Formula; Space group; Case; Functional; Result
monoclinic Cd₆TeS₃Se₂; Cm; -1% biaxial strain in the (001) plane; r2SCAN; "a-axis lattice constant 15.72 angstrom; b lattice parameter 4.263 angstrom; lattice parameter c 10.32 angstrom; ρ 5.258 g/cc; average nearest-neighbor distance ⟨dNN⟩ 2.594 angstrom; distance from sulfur to the closest atom in its first coordination shell 2.547 angstrom"
PdNiSi2; Pmn21; -; PBE; "a-axis lattice constant 3.409 angstrom; b lattice parameter 5.435 angstrom; lattice parameter c 5.920 angstrom; ρ 6.700 g/cc; average nearest-neighbor distance ⟨dNN⟩ 2.358 angstrom; distance from nickel to the closest atom in its first coordination shell 2.359 angstrom"
ZrPtSi; P4222; -; PBEsol; "a-axis lattice constant 6.149 angstrom; lattice parameter c 6.028 angstrom; ρ 9.164 g/cc; average nearest-neighbor distance ⟨dNN⟩ 2.613 angstrom; distance from zirconium to the closest atom in its first coordination shell 2.648 angstrom; longest Zr–neighbour distance in the first coordination sphere 3.074 angstrom"
orthorhombic nickel aluminum silicide Ni₄AlSi₃; Pmc2₁; -; PBE; "a-axis lattice constant 3.707 angstrom; b lattice parameter 11.04 angstrom; lattice parameter c 4.863 angstrom"